r²SCAN gives PtRh3Zr4 in Pm an ε2 at 0.5 eV excluding the intraband (Drude) term of 65, an ε2 at 0.75 eV excluding the intraband (Drude) term of 46, an ε2 at 1 eV excluding the intraband (Drude) term of 33, an ε2 at 1.25 eV excluding the intraband (Drude) term of 25, an ε2 at 1.5 eV excluding the intraband (Drude) term of 23 and an ε2 at 2 eV excluding the intraband (Drude) term of 21.
r²SCAN predicts that InPdPt2 in P4/mmm has an ε2 at 0.5 eV excluding the intraband (Drude) term of 31, an ε2 at 0.75 eV excluding the intraband (Drude) term of 32, an ε2 at 1 eV excluding the intraband (Drude) term of 29, an ε2 at 1.25 eV excluding the intraband (Drude) term of 29, an ε2 at 1.5 eV excluding the intraband (Drude) term of 39 and an ε2 at 2 eV excluding the intraband (Drude) term of 26.
r²SCAN+U predicts that CoCu6O8 in Fm-3m has an ε2 at 3 eV excluding the intraband (Drude) term of 7.5 and an ε2 at 5 eV excluding the intraband (Drude) term of 2.8.
r²SCAN predicts that Ni5BaP3 in Cmcm has an ε2 at 0.5 eV excluding the intraband (Drude) term of 62, an ε2 at 0.75 eV excluding the intraband (Drude) term of 36, an ε2 at 1 eV excluding the intraband (Drude) term of 31, an ε2 at 1.25 eV excluding the intraband (Drude) term of 25, an ε2 at 1.5 eV excluding the intraband (Drude) term of 23 and an ε2 at 2 eV excluding the intraband (Drude) term of 19.
r²SCAN predicts that Y3CaS4 in Pmmm has an ε2 at 3 eV excluding the intraband (Drude) term of 0.76 and an ε2 at 5 eV excluding the intraband (Drude) term of 3.8.
r²SCAN gives CaRh6P4 in P-6m2 an ε2 at 0.5 eV excluding the intraband (Drude) term of 41, an ε2 at 0.75 eV excluding the intraband (Drude) term of 36, an ε2 at 1 eV excluding the intraband (Drude) term of 18, an ε2 at 1.25 eV excluding the intraband (Drude) term of 17, an ε2 at 1.5 eV excluding the intraband (Drude) term of 20 and an ε2 at 2 eV excluding the intraband (Drude) term of 21.
r²SCAN predicts that Zn5Pd6Sb in Cmmm has an ε2 at 0.5 eV excluding the intraband (Drude) term of 91, an ε2 at 0.75 eV excluding the intraband (Drude) term of 61, an ε2 at 1 eV excluding the intraband (Drude) term of 36, an ε2 at 1.25 eV excluding the intraband (Drude) term of 22, an ε2 at 1.5 eV excluding the intraband (Drude) term of 14 and an ε2 at 2 eV excluding the intraband (Drude) term of 8.3.
r²SCAN predicts that ZnY6Si2 in Immm has an ε2 at 3 eV excluding the intraband (Drude) term of 11 and an ε2 at 5 eV excluding the intraband (Drude) term of 6.7.
r²SCAN gives Ga2PdRh in C2/m an ε2 at 3 eV excluding the intraband (Drude) term of 11 and an ε2 at 5 eV excluding the intraband (Drude) term of 7.3.
r²SCAN gives CuRh2Sr3 in R-3c an ε2 at 3 eV excluding the intraband (Drude) term of 7.7 and an ε2 at 5 eV excluding the intraband (Drude) term of 4.0.
r²SCAN predicts that UPSe in P4/nmm has an ε2 at 3 eV excluding the intraband (Drude) term of 9.1 and an ε2 at 5 eV excluding the intraband (Drude) term of 10.
r²SCAN gives Pr3Tl in Pm-3m an ε2 at 0.5 eV excluding the intraband (Drude) term of 52, an ε2 at 0.75 eV excluding the intraband (Drude) term of 40, an ε2 at 1 eV excluding the intraband (Drude) term of 38, an ε2 at 1.25 eV excluding the intraband (Drude) term of 35, an ε2 at 1.5 eV excluding the intraband (Drude) term of 35 and an ε2 at 2 eV excluding the intraband (Drude) term of 23.
r²SCAN gives InNiLa2 in P4/mmm an ε2 at 3 eV excluding the intraband (Drude) term of 11 and an ε2 at 5 eV excluding the intraband (Drude) term of 6.7.
r²SCAN predicts that Sn3Au7Y3 in P63/m has an ε2 at 3 eV excluding the intraband (Drude) term of 15 and an ε2 at 5 eV excluding the intraband (Drude) term of 6.4.
r²SCAN predicts that Bi3Ga3Zr10 in P-62m has an ε2 at 0.5 eV excluding the intraband (Drude) term of 43, an ε2 at 0.75 eV excluding the intraband (Drude) term of 34, an ε2 at 1 eV excluding the intraband (Drude) term of 26, an ε2 at 1.25 eV excluding the intraband (Drude) term of 26, an ε2 at 1.5 eV excluding the intraband (Drude) term of 24 and an ε2 at 2 eV excluding the intraband (Drude) term of 21.
r²SCAN predicts that Y5La3S8 in R-3m has an ε2 at 0.5 eV excluding the intraband (Drude) term of 21, an ε2 at 0.75 eV excluding the intraband (Drude) term of 6.1, an ε2 at 1 eV excluding the intraband (Drude) term of 3.0, an ε2 at 1.25 eV excluding the intraband (Drude) term of 2.1, an ε2 at 1.5 eV excluding the intraband (Drude) term of 1.6 and an ε2 at 2 eV excluding the intraband (Drude) term of 2.0.
r²SCAN gives Ga2Cu2Sc in Immm an ε2 at 0.5 eV excluding the intraband (Drude) term of 43, an ε2 at 0.75 eV excluding the intraband (Drude) term of 58, an ε2 at 1 eV excluding the intraband (Drude) term of 31, an ε2 at 1.25 eV excluding the intraband (Drude) term of 27, an ε2 at 1.5 eV excluding the intraband (Drude) term of 19 and an ε2 at 2 eV excluding the intraband (Drude) term of 12.
r²SCAN gives Sn6V6Tm in P6/mmm an ε2 at 0.5 eV excluding the intraband (Drude) term of 77, an ε2 at 0.75 eV excluding the intraband (Drude) term of 43, an ε2 at 1 eV excluding the intraband (Drude) term of 40, an ε2 at 1.25 eV excluding the intraband (Drude) term of 29, an ε2 at 1.5 eV excluding the intraband (Drude) term of 22 and an ε2 at 2 eV excluding the intraband (Drude) term of 16.
r²SCAN gives InCuNiZr in F-43m an ε2 at 0.5 eV excluding the intraband (Drude) term of 5.6, an ε2 at 0.75 eV excluding the intraband (Drude) term of 43, an ε2 at 1 eV excluding the intraband (Drude) term of 38, an ε2 at 1.25 eV excluding the intraband (Drude) term of 28, an ε2 at 1.5 eV excluding the intraband (Drude) term of 22 and an ε2 at 2 eV excluding the intraband (Drude) term of 13.
r²SCAN predicts that VMgB3 in Cmcm has an ε2 at 3 eV excluding the intraband (Drude) term of 17 and an ε2 at 5 eV excluding the intraband (Drude) term of 8.6.
r²SCAN gives GeP3 in Pmm2 an ε2 at 0.5 eV excluding the intraband (Drude) term of 40, an ε2 at 0.75 eV excluding the intraband (Drude) term of 16, an ε2 at 1 eV excluding the intraband (Drude) term of 8.4, an ε2 at 1.25 eV excluding the intraband (Drude) term of 11, an ε2 at 1.5 eV excluding the intraband (Drude) term of 16 and an ε2 at 2 eV excluding the intraband (Drude) term of 25.
r²SCAN gives Sc5PdAu4 in P4/mmm an ε2 at 0.5 eV excluding the intraband (Drude) term of 57, an ε2 at 0.75 eV excluding the intraband (Drude) term of 23, an ε2 at 1 eV excluding the intraband (Drude) term of 9.4, an ε2 at 1.25 eV excluding the intraband (Drude) term of 5.5, an ε2 at 1.5 eV excluding the intraband (Drude) term of 5.4 and an ε2 at 2 eV excluding the intraband (Drude) term of 4.5.
r²SCAN predicts that MoSi in P213 has an ε2 at 0.5 eV excluding the intraband (Drude) term of 95, an ε2 at 0.75 eV excluding the intraband (Drude) term of 45, an ε2 at 1 eV excluding the intraband (Drude) term of 32, an ε2 at 1.25 eV excluding the intraband (Drude) term of 18, an ε2 at 1.5 eV excluding the intraband (Drude) term of 16 and an ε2 at 2 eV excluding the intraband (Drude) term of 11.
r²SCAN gives La12Ni6Al in Im-3 an ε2 at 0.5 eV excluding the intraband (Drude) term of 79, an ε2 at 0.75 eV excluding the intraband (Drude) term of 63, an ε2 at 1 eV excluding the intraband (Drude) term of 54, an ε2 at 1.25 eV excluding the intraband (Drude) term of 38, an ε2 at 1.5 eV excluding the intraband (Drude) term of 27 and an ε2 at 2 eV excluding the intraband (Drude) term of 17.
r²SCAN predicts that Zn9Ir2La3 in Immm has an ε2 at 3 eV excluding the intraband (Drude) term of 12 and an ε2 at 5 eV excluding the intraband (Drude) term of 7.5.
r²SCAN gives Cu3BaSi in P4/nmm an ε2 at 0.5 eV excluding the intraband (Drude) term of 22, an ε2 at 0.75 eV excluding the intraband (Drude) term of 13, an ε2 at 1 eV excluding the intraband (Drude) term of 12, an ε2 at 1.25 eV excluding the intraband (Drude) term of 20, an ε2 at 1.5 eV excluding the intraband (Drude) term of 18 and an ε2 at 2 eV excluding the intraband (Drude) term of 15.
r²SCAN predicts that HfPt2Zn2 in Fddd has an ε2 at 3 eV excluding the intraband (Drude) term of 16 and an ε2 at 5 eV excluding the intraband (Drude) term of 10.
r²SCAN predicts that TiMgSc2N in P4/mmm has an ε2 at 3 eV excluding the intraband (Drude) term of 14 and an ε2 at 5 eV excluding the intraband (Drude) term of 7.6.
r²SCAN gives BaRhP in Cmce an ε2 at 0.5 eV excluding the intraband (Drude) term of 33, an ε2 at 0.75 eV excluding the intraband (Drude) term of 14, an ε2 at 1 eV excluding the intraband (Drude) term of 9.6, an ε2 at 1.25 eV excluding the intraband (Drude) term of 13, an ε2 at 1.5 eV excluding the intraband (Drude) term of 22 and an ε2 at 2 eV excluding the intraband (Drude) term of 7.6.
r²SCAN predicts that BaRuSn3 in I4mm has an ε2 at 3 eV excluding the intraband (Drude) term of 13 and an ε2 at 5 eV excluding the intraband (Drude) term of 7.7.
r²SCAN gives Mg3Ir2Ga in Fd-3m an ε2 at 3 eV excluding the intraband (Drude) term of 15 and an ε2 at 5 eV excluding the intraband (Drude) term of 7.7.
r²SCAN+rVV10 predicts that Bi5MnPr3 in P63/mcm has an ε2 at 3 eV excluding the intraband (Drude) term of 16 and an ε2 at 5 eV excluding the intraband (Drude) term of 7.8.